{"compound": "SnGe3Si3", "space_group": "R3m", "method": "PBEsol", "bulk elastic modulus [GPa]": 70}
{"compound": "S3TeW2", "space_group": "No. 10", "method": "r²SCAN+D3(BJ)", "E_form [eV atom⁻¹]": -0.73}
{"compound": "TiFeCoSn", "space_group": "F-43m", "system": "(110) surface, 4.2 Å film", "method": "LDA", "electronic DOS in a window of about ±0.2 eV centered on the Fermi energy [states/eV per atom]": 1.180, "spin polarization near E_F [%]": -42.51, "maximum spin magnetic moment on a single atom [μ_B]": 0.833}
{"compound": "CdHg2Se2Te", "space_group": "Cmc21", "system": "(110) surface, 19.8 Å film", "method": "r²SCAN+D3(BJ)-ATM", "E_vac − E_VBM [eV]": 5.44}